Simulation summary

At the hybrid DFT (HSE06) level, Y-site Ge paired with interstitial H in cubic Y2O3 (charge -1, spin 1/2, on the Y site with 6 O at a mean 2.28 Å, about C1 symmetry, nucleus: Ge with 2 O at 1.92 to 1.93 Å, part of the defect and with the most spin) (remark: this charge is never the stable one; the isotropic part lacks core polarization) shows an isotropic ⁷³Ge hyperfine coupling a of 40.2 MHz and an axial ⁷³Ge hyperfine coupling b (A∥ = a + 2b) of -30.6 MHz.
At the r2SCAN on HSE06 geometries level, Ge-site Tc in tetragonal GeO2 (charge -1, spin 1, about D2h symmetry, nucleus: Ge with 6 O at 1.85 to 1.93 Å, 3.42 Å from the atom with the most spin, mean of 4 alike) (remark: rough, as it's sensitive to the k-mesh; the isotropic part lacks core polarization) shows an isotropic ⁷³Ge hyperfine coupling a of 5.50 MHz and an axial ⁷³Ge hyperfine coupling b (A∥ = a + 2b) of -0.05 MHz.
At the r2SCAN on HSE06 geometries level, Ge on Al's site next to Ge on Al's site in wurtzite AlN [P63mc] (charge -1, spin 1/2, about Cs symmetry, nucleus: Ge with 4 N at 1.88 to 2.01 Å, part of the defect and with the most spin) (remark: this charge is never the stable one; the isotropic part lacks core polarization) shows an isotropic ⁷³Ge hyperfine coupling a of -611 MHz and an axial ⁷³Ge hyperfine coupling b (A∥ = a + 2b) of -9.10 MHz.
At the DD-PBE0 on HSE06 geometries level, S on a lattice site paired with interstitial O in Ge (at the measured lattice, charge +1, spin 1/2, about C1 symmetry, nucleus: Ge with 3 Ge at 2.43 to 2.45 Å, with the most spin) (remark: the isotropic part lacks core polarization) shows an isotropic ⁷³Ge hyperfine coupling a of -132 MHz and an axial ⁷³Ge hyperfine coupling b (A∥ = a + 2b) of -16.1 MHz.
At the hybrid DFT (HSE06) level, Ge-site P paired with Si-site P in zinc-blende Si0.5Ge0.5 (an ordered alloy, charge +1, spin 1/2, about C3v symmetry, nucleus: Ge with 4 Si at 2.40 Å, 6.19 Å from the atom with the most spin, mean of 3 alike) (remark: rough, as it's sensitive to the k-mesh; the isotropic part lacks core polarization) shows an isotropic ⁷³Ge hyperfine coupling a of -9.57 MHz and an axial ⁷³Ge hyperfine coupling b (A∥ = a + 2b) of -0.69 MHz.
According to hybrid DFT (HSE06), La-site Ge paired with interstitial H in A-La2O3 (charge +1, spin 1/2, about Cs symmetry, nucleus: Ge with 4 O at 1.86 to 1.93 Å, part of the defect and with the most spin) (remark: this charge is never the stable one; the isotropic part lacks core polarization) has an isotropic ⁷³Ge hyperfine coupling a of -582 MHz and an axial ⁷³Ge hyperfine coupling b (A∥ = a + 2b) of -12.5 MHz.